With r²SCAN+rVV10, we obtain for Ima2 Ba2In2O5(100) on I-42d CdSiAs2(101) a work of interfacial separation of 1.66 J/m2, a closest atomic contact across the interface of 1.60 Å and an interfacial dipole of 0.563 eV.
Calculations on MnCl2 (2L) with r²SCAN+rVV10 (remark: this method failed a lab check: normal stiffness) yield a normal stiffness per unit area of 44.2 GPa/nm.
Calculations on Pt(111)/hexagonal Si3N4(0001) with r²SCAN+rVV10 yield a closest atomic contact across the interface of 2.07 Å and an interfacial dipole of 0.0636 eV.
Calculations on Fdd2 Sr3As4(010) on Fd-3m Si(100) with r²SCAN+rVV10 with HSE06 band edges yield a valence band offset (Sr3As4 relative to Si) of -0.139 eV and a conduction band offset (Sr3As4 relative to Si) of -0.124 eV.
With r2SCAN meta-GGA, we obtain for HfSc in P-6m2, #187 a formation enthalpy of 0.04 eV/atom.
With r²SCAN+rVV10, we obtain for ScAs(100)/BaO2(001) (remark: this method failed a lab check: work of separation) a work of interfacial separation of 1.07 J/m2.
Calculations on monolayer MoS2 on Cu(100) with r²SCAN+rVV10 with HSE06 band edges (remark: this method failed a lab check: a barrier's change between two contacts, against spectra) yield an n-type Schottky barrier height of 0.558 eV and a p-type Schottky barrier height of 1.52 eV.
With r²SCAN+rVV10, we obtain for P63/mmc BaNiO3(10-10) on R-3 La4Ti3O12(0001) a work of interfacial separation of 1.03 J/m2, a closest atomic contact across the interface of 2.65 Å and an interfacial dipole of -1.14 eV.
Calculations on the (001) Mo7Ti surface in P4/mmm, #123 with r2SCAN meta-GGA yield a surface energy γ of 3.42 J/m2.
With r2SCAN meta-GGA, we obtain for Si3Y5 in P6_3/mcm, #193 a r2SCAN work of adhesion to Cu(001) of 2.17 J/m2.
Calculations on ZrSi2(010)/CaNb2O6(010) with r²SCAN+rVV10 (remark: this method failed a lab check: work of separation) yield a work of interfacial separation of 2.22 J/m2.
With evGW0, we obtain for AlCa2O6Ta in P2_1/c, #14 a theoretical VBM–CBM gap of 7.00 eV.